Calculated properties

Q: What does MACE-MPA-0 (machine-learned potential) give for CuSi2 (Fm-3m)?
A: The elastic constant C11 is 97.78 GPa, the elastic constant C12 is 86.69 GPa and the elastic constant C44 is -24.97 GPa.

Task: estimate the SevenNet-0 (machine-learned potential) result for cubic HfNbMo₂ (Fm3̄m).
Answer: elastic constant C11 229.6 GPa, elastic constant C12 159.1 GPa and elastic constant C44 -95.32 GPa

Task: estimate the MACE-MPA-0 (machine-learned potential) result for rhombohedral Na₂SnTeO₆ (R3̄).
Answer: elastic constant C11 246.9 GPa, elastic constant C12 86.78 GPa, elastic constant C13 72.25 GPa, elastic constant C33 213.4 GPa and elastic constant C44 -27.45 GPa

Task: estimate the MACE-MPA-0 (machine-learned potential) result for rhombohedral SbInS₃ (R3c).
Answer: elastic constant C11 45.77 GPa, elastic constant C12 34.91 GPa, elastic constant C13 14.14 GPa, elastic constant C33 42.00 GPa and elastic constant C44 4.44 GPa

Q: What does PET-MAD-S 1.6 (machine-learned potential) give for cubic Mg₂Cu₆B (Fm3̄m)?
A: The elastic constant C11 is 150.9 GPa, the elastic constant C12 is 94.89 GPa and the elastic constant C44 is -3.49 GPa.

Task: estimate the DFT (PBEsol) result for tetragonal Ti₂Pt₃Ga (P4/mmm).
Answer: elastic constant C11 208.2 GPa, elastic constant C12 219.1 GPa, elastic constant C13 133.3 GPa, elastic constant C33 399.2 GPa and elastic constant C44 49.66 GPa

Task: estimate the PET-OMAD-S+D3(BJ) (machine-learned potential) result for hexagonal Mg₃BAsO₃ (P6₃/mmc).
Answer: elastic constant C11 -15.67 GPa, elastic constant C12 273.3 GPa, elastic constant C13 34.41 GPa, elastic constant C33 149.9 GPa and elastic constant C44 70.09 GPa

Task: estimate the hybrid DFT (HSE06) result for cubic Mg₂Sc₆BO (Fm3̄m).
Answer: elastic constant C11 62.94 GPa, elastic constant C12 89.08 GPa and elastic constant C44 68.78 GPa

Task: estimate the PET-MAD-S 1.6 (machine-learned potential) result for ZrPdAgSn (F-43m).
Answer: elastic constant C11 119.5 GPa, elastic constant C12 120.9 GPa and elastic constant C44 50.76 GPa

Q: What does DFT (PBEsol) give for hexagonal TiCuPt (P6₃/mmc) (remark: doubtful: the cell is unstable against strain in DFT)?
A: The elastic constant C11 is 198.6 GPa, the elastic constant C12 is 247.8 GPa, the elastic constant C13 is 126.5 GPa, the elastic constant C33 is 283.4 GPa and the elastic constant C44 is 24.74 GPa.

Q: What does DFT (PBEsol) give for SiZrCN (R3m) (remark: doubtful: the cell is unstable against strain in DFT)?
A: The elastic constant C11 is 351.0 GPa, the elastic constant C12 is 252.1 GPa, the elastic constant C13 is 106.2 GPa, the elastic constant C33 is 503.6 GPa and the elastic constant C44 is 3.57 GPa.

Q: What does DFT (PBEsol) give for tetragonal AgBSe₂ (I4̄2d) (remark: doubtful: the cell is unstable against strain in DFT)?
A: The elastic constant C11 is 125.7 GPa, the elastic constant C12 is 75.40 GPa, the elastic constant C13 is 71.83 GPa, the elastic constant C33 is 90.27 GPa and the elastic constant C44 is -21.76 GPa.